DFT results

Task: estimate the r2SCAN meta-GGA result for AlAsHf<sub>2</sub>Ni<sub>2</sub> (space group I-42d).
Answer: m<sub>h</sub>* (harmonic average over directions) 0.618 m_e

Task: estimate the r2SCAN meta-GGA result for FHLa<sub>2</sub>Se<sub>2</sub> (space group P-6m2).
Answer: m<sub>h</sub>* (harmonic average over directions) 1.012 m_e, G<sub>Hill</sub> 47.95 GPa, VRH-averaged elastic modulus E 119.9 GPa, elastic stiffness constant C<sub>11</sub> 157.7 GPa and elastic stiffness constant C<sub>12</sub> 62.48 GPa

Task: estimate the r2SCAN+D3(BJ) result for C<sub>2</sub>H<sub>4</sub>N<sub>2</sub>O<sub>2</sub> (space group P2<sub>1</sub>/c).
Answer: m<sub>h</sub>* (harmonic average over directions) 2.644 m_e

Q: What does rVV10 give for C2N2Se3 (space group Pnma) (at 1 GPa) (remark: doubtful)?
A: The m<sub>h</sub>* (harmonic average over directions) is 1.097 m_e.

Q: What does r2SCAN+D3(BJ) give for C<sub>5</sub>FeO<sub>5</sub> (space group C2/c) (remark: doubtful)?
A: The m<sub>h</sub>* (harmonic average over directions) is 6.361 m_e.

Q: What does DFT-LDA give for MgPb<sub>4</sub>S<sub>3</sub>Se<sub>2</sub> (space group R3m)?
A: The m<sub>h</sub>* (harmonic average over directions) is 0.870 m_e.

Q: What does r2SCAN meta-GGA give for ordered Ba<sub>0.75</sub>Ca<sub>0.25</sub>Te (space group P4/mmm)?
A: The m<sub>h</sub>* (harmonic average over directions) is 0.426 m_e, the G<sub>Hill</sub> is 18.95 GPa, the VRH-averaged elastic modulus E is 47.47 GPa, the elastic stiffness constant C<sub>11</sub> is 55.44 GPa and the elastic stiffness constant C<sub>12</sub> is 29.60 GPa.

Task: estimate the r2SCAN meta-GGA result for cadmium dolomite (C<sub>2</sub>CdMgO<sub>6</sub>) (uniaxial [11-20] strain of -1.5%) (remark: doubtful).
Answer: m<sub>h</sub>* (harmonic average over directions) 2.633 m_e

Q: What does MGGAC give for Ca6SO2Br6 (space group P-31m)?
A: The m<sub>h</sub>* (harmonic average over directions) is 1.281 m_e.

Q: What does GLLB-SC give for Br<sub>2</sub>Cl<sub>4</sub>Ge<sub>3</sub> (space group P-3m1) (remark: doubtful)?
A: The m<sub>h</sub>* (harmonic average over directions) is 1.398 m_e.

Q: What does r2SCAN+D3(BJ) give for C<sub>2</sub>H<sub>8</sub>Cl<sub>2</sub>N<sub>4</sub>Se<sub>2</sub>Zn (space group P-1) (remark: doubtful)?
A: The m<sub>h</sub>* (harmonic average over directions) is 4.372 m_e.

Task: estimate the GGA-PBEsol result for KPb<sub>2</sub>RbSb<sub>2</sub> (space group P3m1).
Answer: m<sub>h</sub>* (harmonic average over directions) 0.298 m_e, G<sub>Hill</sub> 10.99 GPa, VRH-averaged elastic modulus E 27.88 GPa, elastic stiffness constant C<sub>11</sub> 37.63 GPa and elastic stiffness constant C<sub>12</sub> 14.87 GPa

Q: What does HSE06 hybrid DFT give for Li<sub>5</sub>PTe (space group P4/mmm) (remark: doubtful)?
A: The m<sub>h</sub>* (harmonic average over directions) is 0.501 m_e.

Task: estimate the r2SCAN meta-GGA result for post-perovskite GeMgO<sub>3</sub> (8 GPa).
Answer: m<sub>h</sub>* (harmonic average over directions) 1.671 m_e

Q: What does GGA-PBEsol give for HfLi<sub>2</sub>SSe<sub>2</sub> (space group C2/m)?
A: The m<sub>h</sub>* (harmonic average over directions) is 0.632 m_e and the median optical transition energy is 4.175 eV.

Q: What does r2SCAN meta-GGA give for GeN<sub>4</sub>SiZr (space group Imma) ((001) biaxial strain, ε = +0.5%)?
A: The m<sub>h</sub>* (harmonic average over directions) is 0.749 m_e, the strain energy per atom is 0.641 meV per atom and the mean in-plane stress σ<sub>∥</sub> (positive = tensile) is 2.121 GPa.

Q: What does GAM give for Al<sub>3</sub>F<sub>4</sub>S<sub>4</sub>Sc (space group P3m1) (fixed Al<sub>3</sub>GaS<sub>4</sub>F<sub>4</sub> cell) (remark: doubtful)?
A: The m<sub>h</sub>* (harmonic average over directions) is 3.212 m_e.

Q: What does r2SCAN meta-GGA give for AgCuSe<sub>4</sub>Y<sub>2</sub> (space group Pm) ((001) biaxial strain, ε = +2.4%)?
A: The m<sub>h</sub>* (harmonic average over directions) is 0.517 m_e, the strain energy per atom is 8.747 meV per atom and the mean in-plane stress σ<sub>∥</sub> (positive = tensile) is 2.360 GPa.

Q: What does r2SCAN meta-GGA give for Al<sub>2</sub>AsGa<sub>3</sub>P<sub>4</sub> (space group R3m) ((0001) biaxial strain, ε = +1%)?
A: The m<sub>h</sub>* (harmonic average over directions) is 0.261 m_e.

Task: estimate the r2SCAN meta-GGA result for Al<sub>5</sub>AsIn<sub>2</sub>P<sub>6</sub> (space group R3m) ((11-20) biaxial strain, ε = +0.75%).
Answer: m<sub>h</sub>* (harmonic average over directions) 0.365 m_e, strain energy per atom 1.296 meV per atom and mean in-plane stress σ<sub>∥</sub> (positive = tensile) 1.253 GPa

Task: estimate the DFT-LDA result for C12H8AgN5O3 (space group C2) (at 1 GPa).
Answer: m<sub>h</sub>* (harmonic average over directions) 3.334 m_e

Q: What does GGA-PBEsol give for BeCu<sub>2</sub>F<sub>4</sub> (space group I-42m) (remark: doubtful: the gap is so narrow that the bands may be inverted)?
A: The m<sub>h</sub>* (harmonic average over directions) is 6.212 m_e.

Task: estimate the mBJ result for pyrite-type N<sub>2</sub>Si ((001) biaxial strain, ε = +2.4%) (remark: doubtful).
Answer: m<sub>h</sub>* (harmonic average over directions) 0.729 m_e

Q: What does mBJ give for Cu2CoI4 (space group Fmm2) (remark: doubtful)?
A: The m<sub>h</sub>* (harmonic average over directions) is 1.251 m_e.